{"formula": "F-terminated m-HfO2(-111) (18.3 F nm⁻²)", "case": "surface Hf atom (bonded to 5 F and 3 O; 2.0 Å below the adsorbate-free surface's top heavy atom) beside intact adsorbed acetylacetone (enol), coverage 0.76 per nm²", "xc": "PBEsol ΔSCF on r2SCAN+rVV10 geometries", "remark": "its lab check passed, but had no case like this; the surface is metastable, as it has a lower form; its calibration, in a metal, may not carry over; a bond of the surface opens; less sure for a transition metal in a compound", "Hf 4f7/2 core ionization energy (relative to the vacuum level of the surface with no adsorbate, calibrated using one experimental peak) [eV]": 24.15}